Crystal & Space group & System & lab value & Method & Remark & Result \\
\hline
2H-MoS2 & P63/mmc & P substituting for S, under +0.75% of biaxial strain in the (0001) plane, 1 in 16 & - & PBE+D3(BJ) & - & substitution energy 1.70 eV \\
Be2 Mg1 Pb2 S5 (100) & C2/m & 19.3 Å film & - & DFT-r2SCAN & doubtful: it includes the strain energy of another functional's geometry & γ_surf 0.14 J m⁻² \\
C1 N1 Ta1 W1 & Pmm2 & neutral V_N defect, 32-atom cell, from the pure elements & - & PET-OMAD-S (machine-learned potential) & - & ΔEf 3.83 eV \\
tantalum pentoxide & Pmmn & - & Ta2O5 (β, orthorhombic): formation enthalpy -2047.3 kJ/mol & revPBE & doubtful: it includes the strain energy of another functional's geometry & E_form -2.73 eV atom⁻¹ \\
Ga2 S1 Se1 & P3m1 & atomically thin sheet, 1 layer & - & SCAN & doubtful & CBM depth below vacuum 3.84 eV \\
cobalt monoboride (001) & Pnma & 3.9 Å film & - & DFT-PBE & - & electronic DOS in a window of about ±0.2 eV centered on the Fermi energy 1.230 states/eV per atom \\
hexagonal diamond Si & P63/mmc & (10-11) surface, 10.3 Å film, hydrogen-capped & - & WC & - & CBM depth below vacuum 3.85 eV \\
Mo1 Se4 Ta1 & P-6m2 & neutral V_Mo defect, 24-atom cell, from the pure elements & - & PBE+D3(BJ) & - & ΔEf 5.23 eV \\
Cu5 Ni1 & C2/m & - & - & DFT-r2SCAN & - & electronic DOS in a window of about ±0.2 eV centered on the Fermi energy 0.396 states/eV per atom \\
B1 Ga1 N2 (11-20) & P3m1 & 4.3 Å film & - & DFT-r2SCAN & - & γ_surf 1.15 J m⁻² \\
Al2 Ga1 In1 Se1 Te3 (010) & Immm & 8.8 Å film & - & DFT (LDA) & - & electronic DOS in a window of about ±0.2 eV centered on the Fermi energy 0.438 states/eV per atom \\
Al2 As1 Ga2 N3 & P3m1 & Zn_Ga defect (4-fold site), 1 in 8 & - & DFT-PBE & - & electronic DOS in a window of about ±0.4 eV centered on the Fermi energy 0.082 states/eV per atom \\
Al4 As3 P1 & Cm & neutral V_As defect (site 4 of 4), 32-atom cell & - & DFT-PBE & doubtful & total magnetization of the cell 0.332 μB; largest local magnetic moment (spin contribution) 0.026 μB \\
In1 Na1 Se2 & R-3m & neutral Cu_i defect, 28-atom cell & - & DFT-PBEsol & - & maximum displacement of a host atom from its unrelaxed position 0.679 angstrom \\
Mo1 Si6 W2 & C222 & - & - & vdW-DF & doubtful: it includes the strain energy of another functional's geometry & E_form -0.07 eV atom⁻¹ \\
Ag1 Au1 In2 O4 (11-20) & P-6m2 & 4.9 Å film & - & DFT-PBEsol & - & γ_surf 0.97 J m⁻² \\
Cu2 Pt1 (001) & P21/m & 12.8 Å film & - & EAM (force field) & - & γ_surf 2.57 J m⁻² \\
AgFeAs & P4/nmm & - & - & DFT-r2SCAN & doubtful & electronic DOS in a window of about ±0.2 eV centered on the Fermi energy 0.401 states/eV per atom \\
Hf3 S1 Se5 & P3m1 & Br_Se defect (site 1 of 5), 1 in 20 & - & AM05 & doubtful & total magnetization of the cell 0.002 μB; largest local magnetic moment (spin contribution) 0.000 μB \\
As4 Ga2 In3 P1 (11-20) & R3m & 6.3 Å film & - & DFT-PBE & - & γ_surf 0.51 J m⁻² \\
Ge6 Ti9 W1 & Amm2 & - & - & DFT-PBEsol & - & electronic DOS in a window of about ±0.4 eV centered on the Fermi energy 0.794 states/eV per atom \\
HfOTe & P3m1 & (11-20) surface, 5.3 Å film & - & DFT-PBEsol & - & theoretical smallest valence-to-conduction band gap at the same k-point 1.233 eV \\
Hf1 N6 W3 Zr2 & P3 & - & - & DFT-r2SCAN & - & theoretical VBM–CBM gap 0.00 eV \\
Al1 Ga1 O3 (11-20) & R3c & 9.9 Å film & - & DFT-PBE & - & E_vac − E_VBM 7.06 eV \\
I6 Mg2 Pb1 & Cm & - & - & PBE+D3(BJ) & - & a 7.319 angstrom; b-axis lattice constant 4.232 angstrom; c-axis lattice parameter 21.07 angstrom; crystal density 5.213 g/cm^3; mean nearest-neighbour (NN) spacing 3.026 angstrom; mean nearest-neighbour (NN) distance of iodine for a coordination number of 3 3.027 angstrom \\
wurtzite zinc selenide (11-20) & - & 6.1 Å film & ZnSe (F-43m): electron affinity 3.9 eV & DFT-PBE & - & CBM depth below vacuum 3.71 eV \\
rock-salt ytterbium monosulfide (001) & - & 8.5 Å film & - & HSEsol & 4f levels left out & theoretical smallest valence-to-conduction band gap at the same k-point 3.036 eV \\
Mg5 S4 Te1 (100) & I-4m2 & 4.1 Å film & - & r2SCAN+rVV10 & - & CBM depth below vacuum 2.97 eV \\
Al1 In2 N5 Sc2 & C2/m & - & - & DFT-PBEsol & doubtful & hole effective mass (harmonic mean over directions) 0.709 mₑ \\
S2 Se1 Sn1 Te1 W1 & P3m1 & neutral Te_Sn defect, 24-atom cell, from the pure elements & - & PET-OMAD-S (machine-learned potential) & doubtful: it includes the strain energy of another functional's geometry & ΔEf 1.27 eV \\
InTe & R3m & sheet, 2 layers & - & r2SCAN+D3(BJ) & - & E_vac − E_VBM 5.31 eV \\
GaAl2N3 & P3m1 & C substituting for N (site 2 of 6), 4.17% C & - & DFT-PBEsol & - & a 3.139 angstrom; c-axis lattice parameter 15.26 angstrom; average nearest-neighbor distance at the 4-coordinate dopant site 1.955 angstrom; change in average atomic volume 0.775 % \\